DFT results

Crystal & Space group & System & Theory & Result \\
\hline
SiO2 & - & recoiling O atom, α-quartz structure, bonded to 2 Si, 180-atom cell at 0 K, kicked along [-0.02 0.02 0.01 -1], 43° from pointing at a bonded neighbour, on a line that passes 1.1 Å from the Si atom 1.2 Å ahead, one trajectory after a recoil of 22.6 eV & r2SCAN molecular dynamics & time of the highest potential energy 61.2 fs; distance of the struck atom from its site (at the highest potential energy) 3.78 Å; closest O-O approach in the cell 1.75 Å; closest O-Si approach in the cell 1.29 Å; closest Si-Si approach in the cell 2.45 Å \\
Si & Fd$\bar{3}$m, no. 227 & Si primary knock-on atom (PKA), PKA coordinated by 4 Si, 144-atom supercell, 0 K, recoil direction [0.33 0.32 1], 30° from the direction to a bonded neighbor, impact parameter 1.2 Å with the Si atom 2.0 Å ahead, single trajectory, PKA energy 24.8 eV & r2SCAN molecular dynamics & time of the highest potential energy 104.7 fs; distance of the struck atom from its site (at the highest potential energy) 4.51 Å; closest Si-Si approach in the cell 1.65 Å \\
N$_4$Si$_3$ & - & N primary knock-on atom (PKA), β-Si$_3$N$_4$, PKA on a threefold axis and bonded to 3 Si, 182-atom supercell, 0 K, recoil direction ~3° from [11$\bar{2}$0], 22° from the direction to a bonded neighbor, impact parameter 0.2 Å with the N atom 4.8 Å ahead, single trajectory, PKA energy 32.6 eV & r2SCAN molecular dynamics & time of the highest potential energy 53.3 fs; distance of the struck atom from its site (at the highest potential energy) 2.55 Å; closest N-N approach in the cell 1.22 Å; closest N-Si approach in the cell 1.13 Å; closest Si-Si approach in the cell 2.23 Å \\
MgO & Fm$\bar{3}$m, no. 225 & O primary knock-on atom (PKA), PKA coordinated by 6 Mg, 184-atom supercell, 0 K, recoil direction [0.2 -0.44 1], 26° from the direction to a bonded neighbor, impact parameter 0.8 Å with the Mg atom 4.6 Å ahead, single trajectory, PKA energy 42.8 eV & r2SCAN molecular dynamics & time of the highest potential energy 53.8 fs; distance of the struck atom from its site (at the highest potential energy) 3.28 Å; closest Mg-Mg approach in the cell 1.95 Å; closest Mg-O approach in the cell 1.23 Å; closest O-O approach in the cell 1.28 Å \\
AlN & P6$_3$mc, no. 186 & N primary knock-on atom (PKA), wurtzite phase, 20.6 eV PKA bonded to 4 Al, 192 atoms, T = 0 K, launched ~3° off [11$\bar{2}$0] and 38° off the vector to a bonded neighbor, aimed to miss the N atom 3.1 Å ahead by 0.2 Å, one MD run & r2SCAN molecular dynamics & time of the highest potential energy 61.1 fs; distance of the struck atom from its site (at the highest potential energy) 3.69 Å; closest Al-Al approach in the cell 2.52 Å; closest Al-N approach in the cell 1.39 Å; closest N-N approach in the cell 1.28 Å \\
AsGa & F$\bar{4}$3m, no. 216 & As primary knock-on atom (PKA), PKA coordinated by 4 Ga, 144-atom supercell, 0 K, recoil direction [0.32 -0.48 1], 26° from the direction to a bonded neighbor, impact parameter 1.1 Å with the Ga atom 2.2 Å ahead, single trajectory, PKA energy 17.2 eV & r2SCAN molecular dynamics & time of the highest potential energy 197.4 fs; distance of the struck atom from its site (at the highest potential energy) 2.49 Å; closest As-As approach in the cell 2.26 Å; closest As-Ga approach in the cell 1.75 Å; closest Ga-Ga approach in the cell 2.36 Å \\